Simulation summary

Within PBEsol ΔSCF on r2SCAN+rVV10 geometries, a surface Ir atom (bonded to 9 Ir, and to N of the adsorbate; 0.2 Å above the adsorbate-free surface's top heavy atom; one of 2 alike) beside intact adsorbed Hf(NMe2)4 on clean Ir(111) (coverage 0.98 × 10¹⁴ cm⁻²) (remark: its lab check passed, but had no case like this) is found to have an Ir 4f7/2 binding energy (referenced to the Fermi level, calibrated to one measured line) of 60.69 eV and an E_B(Ir 4f7/2) − E_B(substrate Ir 4f7/2) of -0.12 eV.